Simulation summary

Q: What does r2SCAN meta-GGA give for tetragonal BeEuCl4 (I4_1/amd, no. 141)?
A: The net magnetic moment is 1.17 μB per atom.

Task: estimate the r2SCAN meta-GGA result for Ti4Mo2HgSb (Pmmm).
Answer: net magnetic moment 0.00 μB per atom